DFT results

4-layer MoS$_{2}$ with AbA BaB AcA CaC stacking, sites lettered from the bottom, anions in capitals; optB86b-vdW (remark: not checked against measurements); avg. ESP at layer 2 atoms minus avg. ESP at layer 1 atoms (bottom-up numbering): 7.8 mV; avg. ESP at layer 3 atoms minus avg. ESP at layer 2 atoms (bottom-up numbering): -57.9 mV; avg. ESP at layer 4 atoms minus avg. ESP at layer 3 atoms (bottom-up numbering): -9.1 mV
4-layer stack of BN in Ab Bc Cb Bc stacking, sites lettered from the bottom, anions in capitals; LDA (remark: not checked against measurements); avg. ESP at layer 2 atoms minus avg. ESP at layer 1 atoms (bottom-up numbering): 161.5 mV; avg. ESP at layer 3 atoms minus avg. ESP at layer 2 atoms (bottom-up numbering): 4.2 mV; avg. ESP at layer 4 atoms minus avg. ESP at layer 3 atoms (bottom-up numbering): -16.8 mV
5-layer stack of WS2 in AbA BcB CbC BcB CbC stacking, sites lettered from the bottom, anions in capitals; HSE06 on r²SCAN+rVV10 geometries (remark: not checked against measurements); avg. ESP at layer 2 atoms minus avg. ESP at layer 1 atoms (bottom-up numbering): -42.2 mV; avg. ESP at layer 3 atoms minus avg. ESP at layer 2 atoms (bottom-up numbering): -0.4 mV; avg. ESP at layer 4 atoms minus avg. ESP at layer 3 atoms (bottom-up numbering): -0.2 mV; avg. ESP at layer 5 atoms minus avg. ESP at layer 4 atoms (bottom-up numbering): -6.2 mV
a 4-layer stack of H-MoTe2 in AbA BaB AcA CaC stacking, sites lettered from the bottom, anions in capitals; rev-vdW-DF2 with spin-orbit coupling (remark: not checked against measurements); avg. ESP at layer 2 atoms minus avg. ESP at layer 1 atoms (bottom-up numbering): 6.5 mV; avg. ESP at layer 3 atoms minus avg. ESP at layer 2 atoms (bottom-up numbering): -55.2 mV; avg. ESP at layer 4 atoms minus avg. ESP at layer 3 atoms (bottom-up numbering): -10.1 mV
WSe$_{2}$ (5 ML, layer sequence AbA BaB AbA BaB AbA), sites lettered from the bottom, anions in capitals; LDA (remark: not checked against measurements); avg. ESP at layer 2 atoms minus avg. ESP at layer 1 atoms (bottom-up numbering): 13.1 mV; avg. ESP at layer 3 atoms minus avg. ESP at layer 2 atoms (bottom-up numbering): -0.1 mV; avg. ESP at layer 4 atoms minus avg. ESP at layer 3 atoms (bottom-up numbering): 0.1 mV; avg. ESP at layer 5 atoms minus avg. ESP at layer 4 atoms (bottom-up numbering): -13.1 mV
a 7-layer stack of MoSe2 in AbA BcB CaC AbA BcB CaC AbA stacking, sites lettered from the bottom, anions in capitals; LDA (remark: not checked against measurements); avg. ESP at layer 2 atoms minus avg. ESP at layer 1 atoms (bottom-up numbering): -53.7 mV; avg. ESP at layer 3 atoms minus avg. ESP at layer 2 atoms (bottom-up numbering): -69.2 mV; avg. ESP at layer 4 atoms minus avg. ESP at layer 3 atoms (bottom-up numbering): -69.2 mV; avg. ESP at layer 5 atoms minus avg. ESP at layer 4 atoms (bottom-up numbering): -69.3 mV; avg. ESP at layer 6 atoms minus avg. ESP at layer 5 atoms (bottom-up numbering): -69.3 mV; avg. ESP at layer 7 atoms minus avg. ESP at layer 6 atoms (bottom-up numbering): -81.5 mV